DFT results

compound; symmetry; case; theory; remark; result
LiOH·H₂O; P2; compare: structure; PBEsol against the same structure; -; energy in PBEsol above the lower structure in its try's report 110 meV per atom
NiSi₃P₄; I4̄2m; -; DFT (PBE); -; magnetic moment 0.00 μB/atom
Lu₃MnC₄; Immm; -; r2SCAN meta-GGA; -; "largest atomic moment 2.83 μB; magnetisation 0.00 T; size of the spin polarisation at Fermi level 0.0 %; lead of parallel spins over the best other order -58 meV per magnetic atom"
YFeI; P4/nmm; -; r²SCAN+rVV10; the magnetic order is undecided; magnetic moment 0.00 μB/atom